| formula | space group | case | functional | remark | result |
|---|---|---|---|---|---|
| monoclinic Hf$_{2}$CoSn(100) surface | P2$_{1}$/m | 16.3 Å thick film | HSEsol | doubtful: it includes the strain energy of another functional's geometry | surface energy γ 1.53 J m-2 |
| rhombohedral Ti$_{2}$V$_{2}$W$_{3}$(10-11) surface | R-3m | 11.2 Å thick film | PBEsol | - | mean density of states in a window of roughly ±0.2 eV centred on E$_{F}$ 1.294 states/eV per atom; spin polarization around the Fermi energy -5.03 %; largest atomic spin magnetic moment 1.076 μB |
| trigonal Nb$_{10}$Si$_{6}$C | P-31m | neutral silicon on the niobium site (site 1 of 3), 34-atom cell, μ$_{i}$ = μ$_{i}$(pure element) | r²SCAN | - | energy of formation 1.83 eV |
| ZrTi2GeO8 | Cmm2 | (010) surface, 9.9 Å film | HISS | - | computed band gap E$_{g}$ 3.40 eV |
| Hg5S2Te3 | I-4m2 | (100) surface, 6.7 Å film | PBEsol | doubtful: the cell's symmetry or starting geometry may have kept it from a lower structure | CBM depth below vacuum 4.62 eV |
| cubic MgScPtCu | F-43m | nickel substituting for platinum, on 1 of 8 sublattice sites | PBEsol | - | substitution energy 1.64 eV |
| tetragonal ordered Zr$_{0.625}$Ti$_{0.375}$N | P4/mmm | niobium substituting for zirconium (site 3 of 3), 20% Nb doping | LDA | - | mean density of states in a window of roughly ±0.4 eV centred on E$_{F}$ 0.390 states/eV per atom |
| orthorhombic CaNi$_{2}$P$_{4}$(100) surface | Fddd | 5.1 Å thick film | LDA | - | WF 4.53 eV |
| monoclinic Ti$_{8}$Pd$_{2}$CoCu | C2/m | - | MACE-MPA-0 (machine-learned potential) | - | transverse elastic wave velocity in the polycrystal 2.830 km s⁻¹; Debye temperature Θ$_{D}$ from the average sound velocity 379.5 K |
| L12 AuCu$_{3}$ | Pm-3m | antimony substituting for copper, on 1 of 24 sublattice sites | r2SCAN+SOC | - | mean density of states in a window of roughly ±0.4 eV centred on E$_{F}$ 0.281 states/eV per atom |
| monoclinic TaSnS$_{4}$ | P2$_{1}$/m | isolated sheet, 1 layer thick | r2SCAN+D3(BJ) | - | formation energy from the elements -0.83 eV/atom |
| MnFe7 | Cmmm | - | PBEsol | - | mean atomic volume 10.8 Å³ per atom |
| orthorhombic Cu$_{2}$HgSiSe$_{2}$Te$_{2}$ | Fmm2 | - | PBEsol | - | mean density of states in a window of roughly ±0.4 eV centred on E$_{F}$ 0.156 states/eV per atom |
| Sc2AsSb | P4/mmm | - | optB86b-vdW | - | mean density of states in a window of roughly ±0.4 eV centred on E$_{F}$ 0.177 states/eV per atom |
| hexagonal Mg$_{2}$Al$_{3}$B$_{10}$ | P6/mmm | - | HISS | - | mean density of states in a window of roughly ±0.4 eV centred on E$_{F}$ 0.071 states/eV per atom; isotropic shear modulus μ (Hill approximation) 134.8 GPa; Young's modulus E in the Hill approximation 327.5 GPa; elastic stiffness c11 619.0 GPa; elastic stiffness c12 90.35 GPa; elastic stiffness c13 -25.40 GPa |
| orthorhombic ordered La$_{2}$S$_{0.5}$Se$_{2.5}$ | Immm | - | PBEsol | - | minimum optical phonon frequency ω$_{min}$ at the Γ point (imaginary modes negative) 19.25 cm⁻¹ |
| tetragonal ordered Ga$_{0.4}$Al$_{0.6}$As$_{0.6}$Sb$_{0.4}$ | I-4m2 | - | PBEsol | - | mean atomic volume 25.3 Å³ per atom |
| rhombohedral Mg$_{4}$Ag$_{3}$Ge | R-3m | neutral vacancy on the silver sublattice (14-fold site), simulation box of 32 atoms | PBEsol | - | mean density of states in a window of roughly ±0.4 eV centred on E$_{F}$ 0.285 states/eV per atom |
| tetragonal Au$_{4}$Ag$_{5}$(110) surface | I4/mmm | 6.1 Å thick film | WC | doubtful: the k-mesh, or the interpolation on it, may be too coarse | WF 4.72 eV |
| 2H-barium nickelate | P63/mmc | magnesium incorporated on the nickel sublattice (Mg_{Ni}), site fraction 1/6 | SOGGA | - | total spin moment m$_{s}$ of the cell 1.911 μB; largest atomic spin magnetic moment 0.201 μB |
| ScPdSi | - | (11-20) thin film, thickness t ≈ 11 Å (ordered-cell indices) | HSE06 | - | computed band gap E$_{g}$ 0.00 eV |
| Nb2MoAl9 | C2/m | neutral Mo-on-Al antisite (site 3 of 5), 36-atom cell | r²SCAN | - | mean density of states in a window of roughly ±0.4 eV centred on E$_{F}$ 0.337 states/eV per atom; spin polarization around the Fermi energy 4.37 %; total spin moment m$_{s}$ of the cell 0.511 μB; largest atomic spin magnetic moment 0.404 μB |
| scheelite-type BaWO$_{4}$ | - | lead substituting for tungsten, 25% Pb doping | PBEsol | - | a-axis length 5.671 Å; length of lattice vector c 12.30 Å; mean dopant–neighbour distance over the 4 closest atoms 2.082 Å; change in average atomic volume 0.258 % |
| tetragonal Ag$_{4}$Al(101) surface | I4/m | 10.2 Å thick film | PBEsol | - | WF 4.30 eV |
| tetragonal NbRu$_{5}$NiAl$_{5}$ | I-4m2 | neutral vacancy on the aluminum sublattice (site 1 of 3), simulation box of 24 atoms | r2SCAN+SOC | - | mean density of states in a window of roughly ±0.4 eV centred on E$_{F}$ 0.619 states/eV per atom |
| tetragonal AuAg$_{8}$(110) surface | I4/mmm | 18.2 Å thick film | PBEsol | - | surface energy γ 1.15 J m-2 |
| Sn3GeS2Se6 | P3m1 | neutral Ge-on-S antisite (site 1 of 2), 36-atom cell | HSE06+D3(BJ) | - | computed largest gap near E$_{F}$ 0.213 eV; computed HOMO-LUMO gap 0.000 eV |
| Zr6Co4AgAu | I4/mmm | - | EAM (force field) | - | isotropic shear modulus μ (Hill approximation) 38.51 GPa; Young's modulus E in the Hill approximation 105.1 GPa; highest Γ-point phonon frequency of the simulation cell 248.3 cm⁻¹; Zr$_{3}$Co$_{2}$Au–Zr$_{3}$Co$_{2}$Ag mixing energy (P4/mmm endmembers as reference) -3.289 meV/atom; ν$_{H}$ 0.365; longitudinal acoustic velocity (polycrystalline average) 4.617 km s⁻¹ |
| Zr2Pd3Te10 | P-1 | neutral Pd vacancy (site 1 of 2), 30-atom cell | r2SCAN+rVV10 | - | mean density of states in a window of roughly ±0.4 eV centred on E$_{F}$ 0.424 states/eV per atom |
| tetragonal SrHfO$_{3}$ | - | titanium substituting for strontium, on 1 of 8 sublattice sites | mBJ | - | total spin moment m$_{s}$ of the cell 2 μB; largest atomic spin magnetic moment 1.777 μB |
| Rb$_{2}$AgRhCl$_{6}$ | - | (10-10) thin film, thickness t ≈ 12 Å (ordered-cell indices) | r²SCAN | - | CBM depth below vacuum 3.38 eV |
| tetragonal MgSc$_{3}$Pd$_{2}$(110) surface | P4/mmm | 11.9 Å thick film | PBEsol | - | WF 3.67 eV |